Simulation summary

CuSbCl<sub>4</sub> (P2/m) by PBEsol+D3 -> E<sub>form</sub> -0.7 eV/atom
Ti<sub>2</sub>NbVO<sub>8</sub> (Pmmm) by GGA-PBE -> net spin moment 0.1 Bohr magnetons per atom
Ga<sub>2</sub>AlAs<sub>3</sub> (Imm2), +2% biaxial strain in the (001) plane by PBE0@PBE -> theoretical smallest direct gap 1.993 eV
YInN<sub>2</sub> (P4/mmm) by AM05 -> atomic volume 14 A^3/atom